Calculated properties

Mo$_{2}$TaTe$_{8}$Ti (P-6m2, no. 187) by LDA (remark: doubtful: it includes the strain energy of another functional's geometry) => formation energy -0.32 eV per atom
Nb$_{3}$O$_{6}$W (R3, no. 146) by mBEEF (remark: doubtful: it includes the strain energy of another functional's geometry) => formation energy -2.09 eV per atom
ordered SnSe$_{0.8}$Te$_{0.2}$ (Immm, no. 71) by AM05 (remark: doubtful: it includes the strain energy of another functional's geometry) => formation energy -0.38 eV per atom
PoZr (P6$_{3}$/mmc, no. 194) by WC => formation energy -0.24 eV per atom